{"formula": "amorphous Ga2O3", "case": "O atom (bonded to 3 Ga; 3.42 Å from the defect) at interstitial H (charge +1; as a hydroxyl; nearest metals Ga at 2.5 Å, Ga at 2.5 Å, Ga at 2.6 Å, Ga at 2.8 Å and Ga at 2.8 Å)", "xc": "LAK on r2SCAN geometries", "remark": "such values missed their lab check; a learned potential made the glass; the sign means little, as η is near 1", "¹⁷O C_Q [MHz]": -4.53}
{"formula": "BP (F-43m) with 6.25% of the P atoms replaced by Si (2.7×10²¹ cm⁻³)", "case": "neutral dopants in a periodic supercell, undoped r2SCAN lattice parameters, without SOC", "xc": "r2SCAN", "remark": "not checked against measurements", "hole–dopant coupling strength (RMS matrix element × cell volume, Δk = 0.98 Å⁻¹, 0.48 eV from the VBM) [eV Å³]": 78}
{"formula": "pristine α-Al2O3(0001)", "case": "C atom (bonded to 2 F, and to Al of the surface) of intact adsorbed CF2, surface coverage 0.73 nm⁻²", "xc": "r2SCAN+rVV10", "remark": "at best metastable, as a reacted form is lower", "C-F bond distance [Å]": 1.30, "bond length between adsorbate C and surface Al [Å]": 2.02, "perpendicular height above the outermost heavy atom of the adsorbate-free substrate [Å]": 1.9}
{"formula": "bare β-Si3N4(0001) surface", "case": "reaction SiCl3* → SiCl2* + Cl* (further dissociation; following Si2Cl6 → SiCl3* + SiCl3*; the grafted Si is bonded to one N of the surface; SiCl3 = trichlorosilyl), A = 1.50 nm² per surface cell", "xc": "HSE06-D3(BJ)//r2SCAN+rVV10", "remark": "not checked against measurements; other bonds change too; the starting surface has a lower form", "reverse activation barrier E_a(rev) [eV]": 3.64}
{"formula": "luzonite Ga3AlAs4", "sg": "P-43m", "case": "In-for-Ga substitution (InGa), alloy with an ordered atomic arrangement", "xc": "r2SCAN with HSE06 band edges", "only stable charge state q [e]": 0.00}
{"formula": "α-quartz silica", "case": "Zr–Ge complex (ZrSi–GeSi), net magnetization 0 μB (q = 0), 1 μB (q = -1)", "xc": "DD-r2SCAN", "remark": "the same atoms are lower as another defect; the pair isn't bound at some charges", "(0/−1) acceptor level above the valence band [eV]": 8.68, "(0/−1) acceptor level below the conduction band [eV]": 1.90}
{"formula": "AlN (wurtzite), Ga content 16.7% and La content 16.7% of cation sites", "case": "zero pressure, single Al32Ga8La8N48 SQS realization, uniform (no nucleation or domain walls) switching through the layered hexagonal structure", "xc": "HSE06 on r2SCAN+rVV10 geometries", "computed energy gap (at the transition state) [eV]": 2.66}
{"formula": "niobium trialuminide", "sg": "I4/mmm", "case": "interstitial B diffusion", "xc": "PBEsol on rescaled r2SCAN geometries", "remark": "not checked against measurements", "E_m in the (001) plane (w/o ZPE) [eV]": 2.21, "energy barrier to diffusion parallel to the (001) plane with zero-point vibrational energy from r2SCAN [eV]": 2.16}
{"formula": "4H-SiC(0001) that is otherwise covered with H", "case": "reaction SiF4(g) → SiF3* + F* (dissociative adsorption) at two neighbouring top atoms (bare Si and bare Si), A = 0.98 nm² per surface cell", "xc": "RPBE//r2SCAN+rVV10", "remark": "not checked against measurements; its electronic state is in doubt", "energy of reaction, from isolated reactants to product [eV]": -2.11}
{"formula": "In-Zn-O in the amorphous phase (In:Zn at. ratio 5:1)", "case": "Zn atom (bonded to 4 O at 1.89 to 2.02 Å), defect-free, melt-quenched sample 5", "xc": "LAK on r2SCAN geometries", "remark": "such values missed their lab check; a learned potential made the glass", "⁶⁷Zn C_Q [MHz]": -23.5}
{"formula": "antipolar orthorhombic (Pbca) Hf0.25Zr0.75O2 with Ca on 6.25% of the cation sites and compensating vacancies on 3.12% of the O sites", "case": "stress-free, one quasi-random Zr23Hf7Ca2O62 cell", "xc": "r2SCAN", "remark": "not checked against measurements", "shortest pseudocubic lattice parameter [Å]": 5.038, "intermediate pseudocubic lattice parameter [Å]": 5.129, "largest pseudocubic lattice parameter [Å]": 5.276}
{"formula": "Ru/o-ZrO2/Ru stack in short circuit ((111)-oriented Pca2_1 film, (0001)-oriented metal)", "case": "8 cation planes thick, hcp Ru strained to fit the film, abrupt single-domain model, polarization counted from cubic fluorite, at the interface that the polarization points toward", "xc": "r2SCAN+rVV10", "remark": "not checked against measurements", "d_int (last cation plane of the film to first plane of the electrode) [Å]": 2.80, "interface-plane rumpling on the electrode side [Å]": 0.15, "electrode Bader charge (half nearest the interface) [e/nm²]": -0.71, "average atoms-in-molecules (AIM) charge q(O) of the film's outermost oxygen [e]": -1.28, "Δz_max of the film's O beyond its outermost cations [Å]": 0.79}
{"formula": "SiH(SiH3)F-H + F⁻ (aqueous Si-H cleavage, Si cluster model)", "case": "3 added explicit waters, c(etchant) = 1 mol/L, along the associative path", "xc": "ωB97M-V/C-PCM//B3LYP-D4", "remark": "this method missed its lab check", "ΔG(separated reactants → reactant complex) at 25 °C [kJ mol⁻¹]": 30.8, "G(adduct intermediate) − G(separated reactants) at 25 °C [kJ mol⁻¹]": -5.2, "G(TS2) − G(separated reactants) for the Si–H bond-breaking and H-transfer step at 25 °C [kJ mol⁻¹]": 87.9, "relative Gibbs energy of the post-reaction complex (25 °C, separated reactants as zero) [kJ mol⁻¹]": -88.0}
{"formula": "gaseous V(NtBu)F3", "case": "name: (tert-butylimido)trifluorovanadium", "xc": "ωB97X-D3(BJ)", "q_Hirshfeld(V) [e]": 0.64, "Hirshfeld partial charge of the tert-butylimido (NtBu) ligand [e]": 0.02, "Hirshfeld charge q(F) per atom [e]": -0.22}
{"formula": "zinc-blende SiGe", "case": "Ag-for-Si substitution (AgSi), an ordered alloy, charge -2, spin 1/2, about C1 symmetry, nucleus: Si with 4 Ge at 2.39 to 2.41 Å, 2.39 Å from the atom with the most spin", "xc": "DD-PBE0 on HSE06 geometries", "remark": "the isotropic part lacks core polarization", "isotropic hyperfine interaction with the ²⁹Si nucleus [MHz]": -10.9, "²⁹Si anisotropic hyperfine parameter b (with A∥ = a + 2b) [MHz]": -3.07}
{"formula": "CH3CH(C)NCHCNC(CH)CH2* fragmentation step giving CH3CH(C)NCHCNCCH2* + CH* on an Ni(111) slab", "xc": "harmonic transition-state theory on r2SCAN+rVV10//rev-vdW-DF2", "remark": "the same calculation in rev-vdW-DF2 missed its lab check on barriers", "lg(k_fwd/s⁻¹) at 200 °C": 8.0, "lg(k_fwd/s⁻¹) at 300 °C": 8.9, "lg(k_fwd/s⁻¹) at 400 °C": 9.5, "log10 of the site-normalized backward rate constant in s⁻¹ at unit coverages, 300 °C": 11.2}
{"formula": "clean Ru(0001)", "case": "band of the O-C stretch of CH3 bonded to O (one mode per cell) at the reacting site before the step OMe* + H* → MeOH (earlier: MeOH dissociates at a bond to H), in-plane cell area of 1.0 nm²", "xc": "PBEsol", "average bond length for the stretching mode [Å]": 1.429}
{"formula": "the aqueous cleavage of the Ge-O bond of Ge(OH)-OGeOH (a cluster model of GeO) by HF2⁻", "case": "3 further explicit waters, etchant at 1 mol/L, associative path", "xc": "LC-ωPBE-D3(BJ)/SMD//B3LYP-D4", "remark": "this method missed its lab check", "ΔG‡(25 °C, largest rise from reactants or any earlier minimum, incl. off-path) [kJ mol⁻¹]": 55.2, "decadic logarithm of the Eyring–Polanyi rate per bond in s⁻¹ at 25 °C with etchant at 1 mol dm⁻³": 3.1}
{"formula": "bare (110) face of AlAs", "case": "reaction H2Se(g) → SeH* + H* (dissociative adsorption; SeH goes to the Al atom and H to the As atom) at two bonded surface atoms (bare Al and bare As), in-plane supercell area of 1.36 nm²", "xc": "r2SCAN+rVV10", "remark": "not checked against measurements", "pre-reaction adsorption energy (negative = energetically favorable) [eV]": -1.09, "reaction energy ΔE_r with respect to the isolated reactants [eV]": -1.38}
{"formula": "HfZrO4", "sg": "Pc", "case": "Al on Hf's site next to W on Hf's site, polar orthorhombic phase, Hf and Zr in alternate (001) planes, charge -2, spin 3/2, about C1 symmetry, nucleus: Zr with 7 O at 2.05 to 2.29 Å, 3.42 Å from the atom with the most spin", "xc": "PBEsol on HSE06 geometries", "remark": "not checked against measurements", "quadrupolar coupling constant of ⁹¹Zr [MHz]": -17.3}
{"formula": "iron", "sg": "Im-3m", "case": "cleavage through a sheet of interstitial H in the (110) plane, 1 H per 4 primitive in-plane unit cells (planar density 4.55 × 10¹⁴ cm⁻²), electrically neutral cell, fracture plane between layers initially 1.97 Å apart", "xc": "PBEsol", "unrelaxed separation energy at an opening displacement of 0.25 Å [J/m2]": 0.444, "unrelaxed separation energy at an opening displacement of 0.45 Å [J/m2]": 1.148, "unrelaxed separation energy at an opening displacement of 0.53 Å [J/m2]": 1.457, "unrelaxed separation energy at an opening displacement of 0.65 Å [J/m2]": 1.920, "unrelaxed separation energy at an opening displacement of 0.9 Å [J/m2]": 2.805, "unrelaxed separation energy at an opening displacement of 1.4 Å [J/m2]": 4.044}
{"formula": "single Y atom on freestanding 1T-PtSe2 monolayer with two Se vacancies at nearest sites on opposite faces", "xc": "RPBE on r2SCAN+rVV10 geometries", "remark": "the same calculation in r2SCAN+rVV10 missed its lab check; a lower state that displaces an atom of the sheet isn't counted", "binding energy at the most stable site, relative to the free atom (positive = bound) [eV]": 6.05, "energy at the most stable site relative to an adatom on the pristine sheet [eV]": -2.52}
{"formula": "rutile TiO2", "sg": "P42/mnm", "case": "Cr on Ti's site, charge 0, spin 1, about C2 symmetry, nucleus: Cr with 6 O at 1.76 to 2.08 Å, part of the defect and with the most spin", "xc": "PBEsol on HSE06 geometries", "Voronoi atomic spin population ρ [electrons]": 1.850}
{"formula": "w-ZnO:Ca with Ca at 25% of cation sites", "case": "(0001) film, +2% epitaxial strain, one Zn36Ca12O48 SQS supercell", "xc": "LDA", "remark": "not checked against measurements", "piezoelectric coupling coefficient k_t^2 [%]": 23.0}
{"formula": "Cd-doped layered hexagonal ZnS (50% of cation sites, layers held flat)", "case": "σ = 0, single SQS configuration, Zn24Cd24S48", "xc": "r2SCAN+rVV10", "cell volume divided by the number of cation sites [Å3]": 43.21, "ratio of lattice constants c/a": 1.384}
{"formula": "Zn2SnO4 (P4122) containing 7.7×10²⁰ cm⁻³ substitutional Ti on Zn sites (3.12% site fraction)", "case": "periodic neutral impurity centers, 6 O in the first coordination shell, pristine r2SCAN lattice vectors, non-SOC calculation", "xc": "TASK on r2SCAN geometries", "remark": "not checked against measurements", "ratio of doped to pristine band group velocity at the Fermi level, with supercell folding corrected for": 0.98, "spectral weight of the unfolded band at the Fermi surface [%]": 98, "projection of the band onto Ti atoms at the Fermi surface [%]": 1.5, "Fermi-surface band character from the original atom on the dopant site, before substitution [%]": 0.5}
{"formula": "Ga-Zn-O in the amorphous phase (Ga:Zn at. ratio 1:5)", "case": "Ga atom (bonded to 4 O; 2.49 Å from the defect) at an O vacancy (charge +2; the missing O was bonded to 1 Ga and 3 Zn; nearest metals Zn at 1.8 Å, Zn at 2.1 Å, Zn at 2.3 Å, Ga at 2.5 Å and Zn at 3.2 Å)", "xc": "LAK on r2SCAN geometries", "remark": "such values missed their lab check; a learned potential made the glass", "⁷¹Ga quadrupole coupling constant (C_Q) [MHz]": 18.2}
{"formula": "amorphous oxide with a metal composition of In:Ga:Zn = 4:1:1", "case": "O atom (bonded to 4 In; 3.70 Å from the defect) at an O vacancy (charge 0; the missing O was bonded to 4 In; nearest metals In at 1.9 Å, In at 2.2 Å, In at 2.3 Å, In at 2.7 Å and In at 3.9 Å)", "xc": "HSE06 on r2SCAN geometries", "remark": "such values missed their lab check; a learned potential made the glass; the sign means little, as η is near 1", "¹⁷O C_Q [MHz]": 1.79}
{"formula": "diamond-cubic germanium", "case": "C–As complex (CGe–AsGe), at the experimental lattice parameters, charge state -1, C_3v symmetry", "xc": "r2SCAN", "remark": "the cell may be too small; may depend on the cell's size and k-points", "⟨d(C–Ge)⟩ over 3 Ge neighbors of the defect C [Å]": 1.959, "net spin magnetic moment [μ_B]": 0}
{"formula": "2H-WS2", "sg": "P63/mmc", "case": "vacancy of S, net spin 0 μB at charge 0 and 1 μB at charge -1", "xc": "HSE06", "generalised configuration coordinate offset ΔQ between the 0 and -1 charge states [amu^½ Å]": 1.76, "peak atomic displacement for the 0/-1 charge-state pair [Å]": 0.07}
{"formula": "gas-phase ion-pair formation e⁻ + MgCp(SiH3) → Mg(SiH3)⁺ + Cp⁻ + e⁻", "xc": "PBE0-D3(BJ)//ωB97X-D3(BJ)", "remark": "not checked against measurements", "thermochemical threshold at 0 K [eV]": 8.33}
{"formula": "a 6-atom Co cluster on bare hexagonal La2O3(0001)", "case": "lowest heaped or upright form", "xc": "r2SCAN+rVV10", "r_min(Co-Co) within the cluster [Å]": 2.19, "nearest-neighbor distance to a surface O atom [Å]": 1.87, "Σq_Bader over the cluster atoms [e]": 0.38, "net Hirshfeld spin moment of the cluster [μ_B]": 10.6, "cluster adhesion energy referenced to the unrelaxed gas-phase cluster in its supported shape (positive means bound) [eV]": 5.97}